{"compound": "lutetium orthoaluminate", "space_group": "#62", "method": "GGA-PBEsol", "calculated band gap [eV]": 5.81}
{"compound": "Rb2ZrBr5Cl", "space_group": "I4mm", "method": "DFT-LDA", "remark": "doubtful: it includes the strain energy of another functional's geometry", "energy of mixing from Rb2ZrBr6 and Rb2ZrCl6 in the Fm-3m structure [meV/atom]": 2.312}
{"compound": "NbMoS2Se2", "space_group": "#8", "method": "rVV10", "formation energy [eV/atom]": -0.88}
{"compound": "Zr5S2Se8", "space_group": "#12", "system": "neutral S monovacancy, 30-site supercell", "method": "r²SCAN+D3(BJ)", "mean outward shift of the defect site's first shell of neighbours [Å]": 0.366, "largest shift of a host atom [Å]": 0.389}
{"compound": "MgHfIr2", "space_group": "#123", "system": "Zn substitutional on Mg, substituted fraction x = 1/8", "method": "DFT-LDA", "remark": "doubtful: it includes the strain energy of another functional's geometry", "substitution energy [eV]": 0.37}
{"compound": "Ti3PtC2", "space_group": "P63/mmc", "system": "neutral Pt vacancy, 48-atom cell, from the pure elements", "method": "PET-MAD-S 1.6 (machine-learned potential)", "formation energy [eV]": 2.79}
{"compound": "Nb3W4Mo4 (100) surface", "space_group": "#12", "system": "14.3 Å thick film", "method": "HSE", "calculated band gap [eV]": 0.00}
{"compound": "cadmium indium oxide", "space_group": "#141", "system": "Bi substitutional on Cd, substituted fraction x = 1/4", "method": "GGA-PBEsol", "substitution energy [eV]": 0.89}
{"compound": "In7N2PAs4", "space_group": "#44", "system": "neutral In monovacancy (site 5 of 7), 28-site supercell", "method": "DFT-LDA", "remark": "doubtful", "net spin moment of the cell [μB]": 0.362, "largest spin moment on one atom [μB]": 0.069}
{"compound": "Si3C2Ge", "space_group": "Pmn21", "system": "(100) surface, 4.7 Å film", "method": "GGA-PBEsol", "calculated band gap [eV]": 0.00}
{"compound": "CoC4N6", "space_group": "Pnnm", "system": "Al substituting for Co, 1 in 4", "method": "HSE12s", "net spin moment of the cell [μB]": 2, "largest spin moment on one atom [μB]": 0.898}
{"compound": "CeCuOTe", "space_group": "P4/nmm", "system": "(100) surface, 8.1 Å film", "method": "GGA-PBEsol", "work function [eV]": 2.53}